Calculated properties

Ca3TeS2 (Immm, no. 71); r2SCAN+rVV10; shortest Ca–S bond length: 2.81 Å; shortest Ca–Te bond length: 2.98 Å
Y4Ni2InGe4 (C2/m, no. 12); DFT (r2SCAN); per-atom electron population of the occupied Y(4d) states: 2.1; mean energy of the filled yttrium 4d states measured from the Fermi level: -2.47 eV; per-atom electron population of the occupied Ni(3d) states: 8.9; mean energy of the filled nickel 3d states measured from the Fermi level: -1.95 eV; per-atom electron population of the occupied In(5s) states: 1.1; mean energy of the filled indium 5s states measured from the Fermi level: -6.01 eV
CrFe2Ir (I4/mmm, no. 139); DFT (r2SCAN); interband ε2 at 3 eV: 26; interband ε2 at 5 eV: 7.6
Ca6NiSb2 (P-62m, no. 189); r2SCAN+rVV10; average Bader volume per Ca atom: 17.0 Å^3; average Bader volume per Ni atom: 54.3 Å^3; average Bader volume per Sb atom: 54.0 Å^3
Sr2AuZnN (P21/m, no. 11); DFT (r2SCAN); average interband ε₂ between 800 and 2500 nm: 17
Ca8Pt3Au2 (Cmmm, no. 65); DFT (r2SCAN); reflectance (λ = 450 nm): 54 %; reflectance (λ = 550 nm): 55 %; reflectance (λ = 633 nm): 66 %; reflectance (λ = 650 nm): 67 %
Y4TiCo5 (P4/mmm, no. 123); DFT (r2SCAN); saturation magnetization: 0.16 T; spin polarization P at the Fermi energy: 23 %
La5AlSe4 (I4/m, no. 87); r2SCAN+rVV10; Re(ε) at 633 nm: 0.51; imaginary permittivity ε″ at 633 nm: 7.4